1. (110) C15 Rh2Pu surface, outermost layer a half-occupied layer of Rh, subsurface PuRh, Rh, PuRh, Rh, PuRh, Rh and PuRh: r²SCAN surface energy 1.7 J/m2
2. Sc2RuAu (P4/mmm), (100) surface, ending in half a plane of Sc over RuAu: r²SCAN surface energy 2.0 J/m2
3. (110) zinc blende aluminum nitride surface, outermost layer AlN, subsurface AlN: r²SCAN surface energy 2.5 J/m2
4. CsUZrTe5 (Pmma), (011) surface, ending in Te over U: r2SCAN+rVV10 surface energy 0.4 J/m2
5. (001) triclinic barium hexafluoroantimonate surface (P-1), outermost layer F, subsurface F and F: r2SCAN+rVV10 surface energy 0.1 J/m2
6. La2YMg6 (P6/mmm), (0001) surface, ending in half a plane of La2Y over 6 Mg: r²SCAN surface energy 0.9 J/m2
7. (001) monoclinic Ba5P5I3 surface (C2/m), outermost layer I, subsurface Ba, P and P: r2SCAN+rVV10 surface energy 0.4 J/m2
8. Ti2VO6 (P42/mnm), (100) surface, ending in 3 O over Ti2V: r2SCAN+U surface energy 0.9 J/m2
9. (1-10) triclinic MoSb2O6 surface (P-1), outermost layer O, subsurface MoSb2, O and 2 O: r²SCAN surface energy 0.3 J/m2
10. (131) monoclinic Ti3C2O surface (C2/m), outermost layer Ti3C2O, subsurface Ti3C2O: r²SCAN surface energy 1.7 J/m2
11. (001) monoclinic W2La2Si2C surface (C2/m), outermost layer LaSi, subsurface W: r²SCAN surface energy 1.1 J/m2
12. LaB2C2 (P4/mbm), (001) surface, ending in half a plane of La over B2C2: r²SCAN surface energy 1.5 J/m2
13. La2Rh3Sn5 (Ibam), (010) surface, ending in Sn over LaRh: r²SCAN surface energy 1.0 J/m2
14. BaS3 (P-421m), (101) surface, ending in S over Ba: r2SCAN+rVV10 surface energy 0.5 J/m2
15. Cu(BF4)2 (C2/m), (100) surface, ending in F over B, F and 2 F: r2SCAN+rVV10 surface energy 0.2 J/m2
16. (001) MoSi2-type PdZr2 surface (I4/mmm), outermost layer a half-occupied layer of Pd, subsurface Zr: r²SCAN surface energy 1.7 J/m2
17. (100) MnP-type iridium monosilicide surface (Pnma), outermost layer Si, subsurface 2 Ir: r²SCAN surface energy 2.8 J/m2
18. Mg2Rh3Te (P-3m1), (10-10) surface, ending in half a plane of RhTe over MgRh: r²SCAN surface energy 1.1 J/m2
19. (100) tetragonal Ir4SrB4 surface (P42/n), outermost layer a half-occupied layer of Sr, subsurface Ir: r²SCAN surface energy 1.5 J/m2
20. Sr4IrO6 (R-3c), (01-12) surface, ending in half a plane of Sr over O: r²SCAN (remark: The ionisation energy lies outside the usual range, so it may be wrong) surface energy 1.3 J/m2
21. BiTe2 (C2/m), (201) surface, ending in Te over Te and 2 Te: r2SCAN+rVV10 surface energy 0.4 J/m2
22. (0001) alpha-magnesium bismuthide surface (P-3m1), outermost layer Mg, subsurface Bi: r2SCAN+rVV10 surface energy 0.7 J/m2
23. (101) orthorhombic InSbS4 surface (Imma), outermost layer a half-occupied layer of Sb, subsurface 3 S: r²SCAN surface energy 0.2 J/m2
24. (01-11) trigonal dihafnium sulfide surface (P-3m1), outermost layer Hf, subsurface S: r²SCAN surface energy 1.4 J/m2